Computed values

We ran hybrid DFT (HSE06) on a vacancy on the Si sublattice near the nitrided SiO2/4H-SiC interface on the polar faces (1.3 Å into the 4H-SiC from interface 2, the C face, (000-1), of 4H-SiC against nitrided SiO2, at a site bonded to 2 C + 2 N) (remark: one site in one model; the defect moves or rebonds away from this site) and found that its integrated spin density in charge state +2 is 0.00 Bohr magnetons and its minimum cross-vacancy N-C distance, q = +2 is 1.42 Å.
We ran hybrid DFT (HSE06) on oxygen vacancy near the interface of (110)-oriented GaAs with HfO2 (2.0 Å from the upper (110) face of GaAs, interface 1, into amorphous HfO2, 3 Hf bonded) (remark: one site in one model) and found that its integrated spin density in charge state 0 is 0.00 Bohr magnetons and its shortest Hf-Hf distance across the vacancy in charge state 0 is 3.26 Å.
When Au adsorbed on free-standing single-layer BiOCl is calculated with hybrid DFT (HSE06) (remark: the same atoms are lower as another defect; a carrier spreads over the cell; such sites, shapes and spins missed their lab check), the μ_spin, net, at charge 0 is 1 Bohr magnetons, the shortest Au–Cl bond length, charge state 0 is 2.29 Å, the perpendicular height of the Au atom above the sheet's outermost atomic plane for q = 0 is 0.87 Å and the Bader charge on Au (q = 0) is 0.27 e.
We ran hybrid DFT (HSE06) on a substitutional P at the Si dangling-bond position (2 Si + 1 O back bonds) near HfSiO4/Si(001) (d = 0.7 Å into Si, interface 1: upper Si(001)/HfSiO4) (remark: one site in one model) and found that its integrated spin density in charge state -1 is 1 Bohr magnetons, its d(P–Si), shortest bond of the P atom, q = -1 is 2.239 Å, its IAO charge of the P atom, charge state -1 is -0.14 e and its largest atomic Hirshfeld spin population, on P, charge state -1 is 0.61 Bohr magnetons.
When V_O + 2 H near the a-ZrO2/a-SiO2 interface (1.2 Å into the a-ZrO2 from interface 1) is calculated with hybrid DFT (HSE06) (remark: one site in one model; the passivant doesn't stay bonded at the defect; the defect moves or rebonds away from this site), the integrated spin density in charge state +4 is 0.00 Bohr magnetons.
We ran hybrid DFT (HSE06) on interstitial H near the interface of pseudomorphic In0.5Ga0.5As on InP(001) (7.0 Å into the InP from interface 1, bonded to 1 P at charge +1, bonded to 1 In at charge -1) (remark: one site in one model; its depth differs with its charge) and found that its integrated spin density in charge state +1 is 0.00 Bohr magnetons, its d(H–P), shortest bond of the H atom, q = +1 is 1.417 Å and its IAO charge of the H atom, charge state +1 is -0.04 e.
We ran hybrid DFT (HSE06) on a three-N-backbonded Si dangling bond plus SH near the interface between Si3N4 and the polar faces of GaN (Si3N4/GaN interface #2 (N-polar, (000-1)), 1.0 Å on the amorphous Si3N4 side) (remark: one site in one model; the passivant also bonds to other atoms; the passivant doesn't stay bonded at the defect; the defect moves or rebonds away from this site) and found that its integrated spin density in charge state +3 is 1 Bohr magnetons and its largest atomic Hirshfeld spin population, on S, charge state +3 is 0.52 Bohr magnetons.
When extra Zn atom at an interstitial site near the amorphous Al2O3/amorphous InGa3Zn2O8 interface (4.7 Å into the amorphous InGa3Zn2O8 from interface 2, bonded to 5 O at charge +2) is calculated with hybrid DFT (HSE06) (remark: one site in one model; the defect moves or rebonds away from this site), the integrated spin density in charge state +2 is 0.00 Bohr magnetons, the d(Zn–O), shortest bond of the Zn atom, q = +2 is 1.948 Å and the IAO charge of the Zn atom, charge state +2 is 1.55 e.
We ran RPBE-D3(0) on r²SCAN+rVV10 geometries on a free-standing graphene sheet with a six-atom vacancy (one ring), N substituted at its 6 edge sites and one NO molecule on top (at the bottom of the physisorption potential well) (remark: the spin state depends on the k-mesh) and found that its net magnetic moment is 0.51 Bohr magnetons.
We ran hybrid DFT (HSE06) on germanium dangling bond with two Ge neighbors and one O neighbor, near the interface between Ge(001) and SiO2 (0.6 Å on the germanium side of interface no. 1) (remark: one site in one model) and found that its integrated spin density in charge state +1 is 0.00 Bohr magnetons, its d(Ge–O), shortest bond of the Ge atom, q = +1 is 1.794 Å and its IAO charge of the Ge atom, charge state +1 is 0.84 e.
When substitutional N on an O site near the amorphous HfO2/amorphous InGaZn4O7 interface (a-InGaZn4O7 side, 4.0 Å from interface 2, local coordination 1 Ga + 2 Zn) is calculated with hybrid DFT (HSE06) (remark: one site in one model), the integrated spin density in charge state +3 is 2 Bohr magnetons, the d(N–O), shortest bond of the N atom, q = +3 is 1.230 Å, the IAO charge of the N atom, charge state +3 is -0.19 e and the largest atomic Hirshfeld spin population, on N, charge state +3 is 1.02 Bohr magnetons.
We ran hybrid DFT (HSE06) on an As vacancy decorated with 2 H atoms in the interfacial region of Al2O3 on cation-terminated In0.5Ga0.5As(001) (2.0 Å below interface 1 on the In0.5Ga0.5As side, top Al2O3/cation-terminated In0.5Ga0.5As(001) interface) (remark: one site in one model; the passivant doesn't stay bonded at the defect; its depth differs with its charge) and found that its integrated spin density in charge state +5 is 0.00 Bohr magnetons.
We ran hybrid DFT (HSE06) on oxygen-vacancy–nitrogen complex near the interface of an amorphous HfO2 film on amorphous InGa3Zn2O8 (1.4 Å into the a-InGa3Zn2O8 from interface 1) (remark: one site in one model) and found that its integrated spin density in charge state +1 is 0.00 Bohr magnetons, its d(N–O), shortest bond of the N atom, q = +1 is 1.441 Å and its IAO charge of the N atom, charge state +1 is -0.65 e.
When a Si vacancy with added 2 H near the interface of pseudomorphic Si0.5Ge0.5 on Si(001) (3.4 Å on the silicon side of interface no. 1) is calculated with hybrid DFT (HSE06) (remark: one site in one model), the integrated spin density in charge state -2 is 0.00 Bohr magnetons.
We ran hybrid DFT (HSE06) on a V_Ga + 3H complex near the amorphous SiO2/amorphous InGaZnO4 interface (2.6 Å into the a-InGaZnO4 from interface 1) (remark: one site in one model; the passivant doesn't stay bonded at the defect) and found that its integrated spin density in charge state +4 is 0.00 Bohr magnetons.
When N on O's site near the interface of Al2O3 on Al0.25Ga0.75N(0001) (1.0 Å into the amorphous Al2O3 from interface 1, the Ga face, (0001), of Al0.25Ga0.75N against Al2O3, at a site bonded to 2 Al + 1 Ga) is calculated with hybrid DFT (HSE06) (remark: one site in one model; the defect moves or rebonds away from this site), the integrated spin density in charge state +5 is 0.00 Bohr magnetons, the d(N–O), shortest bond of the N atom, q = +5 is 1.229 Å and the IAO charge of the N atom, charge state +5 is 0.37 e.
We ran hybrid DFT (HSE06) on F at an O vacancy near the interface of SiO2 with Si-strained Si0.5Ge0.5(001) (in the Si0.5Ge0.5, 0.3 Å away from interface 1) (remark: one site in one model) and found that its integrated spin density in charge state +1 is 0.00 Bohr magnetons, its d(F–Si), shortest bond of the F atom, q = +1 is 1.793 Å and its IAO charge of the F atom, charge state +1 is -0.46 e.
When one He atom on free-standing monolayer 1H-MoS2 with a vacancy of one Mo and three of its S neighbours (cut from the upper face) (transition-state structure for through-plane transport) is calculated with RPBE-D3(0) on r²SCAN+rVV10 geometries (remark: the defect has reconstructed, with an atom moved to another site), the net magnetic moment is 0.00 Bohr magnetons.
When an O vacancy close to the o-Hf0.5Zr0.5O2(100)/a-Al2O3 heterointerface (site in the amorphous Al2O3 film, 2.9 Å off interface 2, CN = 3 (Al)) is calculated with hybrid DFT (HSE06) (remark: one site in one model), the integrated spin density in charge state +2 is 0.00 Bohr magnetons and the shortest Al-Al distance across the vacancy in charge state +2 is 3.36 Å.
When an O vacancy close to the o-HfO2(100)/a-SiO2 heterointerface (5.7 Å into orthorhombic HfO2 from interface 2, site bonded to 3 Hf) is calculated with hybrid DFT (HSE06) (remark: one site in one model), the integrated spin density in charge state -2 is 0.00 Bohr magnetons and the shortest Hf-Hf distance across the vacancy in charge state -2 is 3.26 Å.
We ran hybrid DFT (HSE06) on a vacant As site close to the coherent, pseudomorphic Al0.25Ga0.75As/GaAs(001) interface (0.7 Å from the interface 1 plane, in GaAs, coordinated to 4 Ga) (remark: one site in one model) and found that its integrated spin density in charge state +3 is 0.00 Bohr magnetons and its shortest Ga-Ga distance across the vacancy in charge state +3 is 4.86 Å.
When H interstitial near the interface between Al2O3 and As-terminated GaAs(001) (defect 1.0 Å deep in GaAs from its bottom As-terminated (001) face (interface 2, with Al2O3), +1 state bonded to 1 As, -1 state to 1 As) is calculated with hybrid DFT (HSE06) (remark: one site in one model), the integrated spin density in charge state 0 is 1 Bohr magnetons, the d(H–As), shortest bond of the H atom, q = 0 is 1.524 Å, the IAO charge of the H atom, charge state 0 is 0.00 e and the largest atomic Hirshfeld spin population, on As, charge state 0 is 0.37 Bohr magnetons.
When oxygen-vacancy–sulfur complex near the interface of an amorphous Al2O3 film on amorphous InGaZnO4 (0.7 Å into the a-InGaZnO4 from interface 2) is calculated with hybrid DFT (HSE06) (remark: one site in one model; the passivant doesn't stay bonded at the defect; its depth differs with its charge), the integrated spin density in charge state +6 is 0.00 Bohr magnetons, the d(S–O), shortest bond of the S atom, q = +6 is 1.509 Å and the IAO charge of the S atom, charge state +6 is 1.71 e.
We ran hybrid DFT (HSE06) on an oxygen vacancy close to the interface between amorphous SiO2 and (-201) β-Ga2O3 (site in the amorphous SiO2 film, 3.1 Å off interface 2, CN = 2 (Si)) (remark: one site in one model) and found that its integrated spin density in charge state 0 is 0.00 Bohr magnetons and its shortest Si-Si distance across the vacancy in charge state 0 is 2.39 Å.
When an O vacancy with added H and F near the interface of SiO2 on Si0.75Ge0.25(001) strained to Si (in the Si0.75Ge0.25, 0.3 Å away from interface 1) is calculated with hybrid DFT (HSE06) (remark: one site in one model), the integrated spin density in charge state 0 is 0.00 Bohr magnetons.
When a Si vacancy plus 2 H atoms near the interface of Si4O5N2 on an Si(001) substrate (1.0 Å on the silicon side of interface no. 1) is calculated with hybrid DFT (HSE06) (remark: one site in one model), the integrated spin density in charge state 0 is 0.00 Bohr magnetons.
When one N atom on free-standing monolayer h-BN with a six-atom hole (one ring) (where it lands) is calculated with HSE06-D3(BJ) on r²SCAN+rVV10 geometries, the net magnetic moment is 1 Bohr magnetons and the computed zone-center energy gap in a periodic sheet of 66 atoms is 2.39 eV.
We ran hybrid DFT (HSE06) on a near-interfacial V_Si center in a SiO2-on-Si(111) stack (4.9 Å into the Si from interface 1, Si coordination 4) (remark: one site in one model) and found that its integrated spin density in charge state +1 is 1 Bohr magnetons, its shortest Si-Si distance across the vacancy in charge state +1 is 2.81 Å and its largest atomic Hirshfeld spin population, on Si, charge state +1 is 0.40 Bohr magnetons.
We ran hybrid DFT (HSE06) on the W_Hf + V_S complex in suspended monolayer 1T-HfS2 (remark: such sites, shapes and spins missed their lab check) and found that its μ_spin, net, at charge +2 is 2 Bohr magnetons, its shortest W–S bond length, charge state +2 is 2.25 Å, its Bader charge on W (q = +2) is 1.63 e, its μ_spin, net, at charge +1 is 3 Bohr magnetons, its shortest W–S bond length, charge state +1 is 2.33 Å and its Bader charge on W (q = +1) is 1.47 e.
We ran hybrid DFT (HSE06) on an Al vacancy near the interface of SiO2 on the polar faces of Al0.25Ga0.75N (1.4 Å into the Al0.25Ga0.75N from interface 2, the N face, (000-1), of Al0.25Ga0.75N against SiO2, at a site bonded to 4 N) (remark: one site in one model; the defect moves or rebonds away from this site) and found that its integrated spin density in charge state +4 is 1 Bohr magnetons, its shortest N-N distance across the vacancy in charge state +4 is 1.27 Å and its largest atomic Hirshfeld spin population, on N, charge state +4 is 0.69 Bohr magnetons.
We ran hybrid DFT (HSE06) on H interstitial close to the Ge(001)/HfO2 interface (5.3 Å deep on the Ge side of interface 2, lower Ge(001)/HfO2, 2 Ge bonds at q = +1, 1 Ge bonds at q = -1) (remark: one site in one model; its depth differs with its charge) and found that its integrated spin density in charge state +1 is 0.00 Bohr magnetons, its d(H–Ge), shortest bond of the H atom, q = +1 is 1.658 Å and its IAO charge of the H atom, charge state +1 is -0.10 e.
When interstitial H near the interface of amorphous HfO2 on monolayer WSe2 (0.4 Å into the monolayer WSe2 from interface 2, bonded to 1 O at charge +1, bonded to 1 Hf at charge -1) is calculated with HSE06+D3(BJ) (remark: one site in one model), the integrated spin density in charge state 0 is 1 Bohr magnetons, the d(H–Se), shortest bond of the H atom, q = 0 is 1.554 Å, the IAO charge of the H atom, charge state 0 is 0.00 e and the largest atomic Hirshfeld spin population, on W, charge state 0 is 0.56 Bohr magnetons.